Within r²SCAN, tetragonal barium gold germanide BaAu4Ge3 [P4/mmm] is found to have a crystallographic density D_x of 11 g/cm3.

Within r²SCAN, Fe12NiGe3 [Pm-3m] (remark: elastically unstable) is found to have a crystallographic density D_x of 8.20 g/cm3.

In4SeS5 [Pmmn] was studied in r2SCAN+rVV10, where its crystallographic density D_x equals 4.77 g/cm3.

orthorhombic potassium silver niobium sulfide K2AgNbS4 [Fddd] was studied in r2SCAN+rVV10, where its crystallographic density D_x equals 3.14 g/cm3.

CoRuRh4 [Pmmm] was studied in r²SCAN, where its crystallographic density D_x equals 11.9 g/cm3.

cubic Ca-Rh-Pd-In compound CaRhPdIn [F-43m] was studied in r²SCAN (remark: elastically unstable), where its crystallographic density D_x equals 8.30 g/cm3.

Within r2SCAN+U, cubic manganese fluorotitanate (MnTiF6) [Fm-3m] is found to have a crystallographic density D_x of 2.87 g/cm3. Experimentally, MnTiF6 (VF3 type, R-3c) has a density of 3.09 g/cm³ (powder, X-ray density).

orthorhombic Pd-Pt-Au compound PdPt4Au2 [Cmmm] was studied in r²SCAN, where its crystallographic density D_x equals 18.9 g/cm3.

Within r²SCAN, tetragonal lanthanum platinum gold germanide La2PtAu3Ge4 [P-4m2] is found to have a crystallographic density D_x of 10.9 g/cm3.

CaTi3(BO3)4 [C2] was studied in r2SCAN+U, where its crystallographic density D_x equals 3.39 g/cm3.

Within r2SCAN+U, monoclinic manganese iron oxide Mn2FeO4 [C2/m] is found to have a crystallographic density D_x of 4.95 g/cm3.

Zr5C4 [R-3m] was studied in r²SCAN (remark: elastically unstable), where its crystallographic density D_x equals 6.39 g/cm3.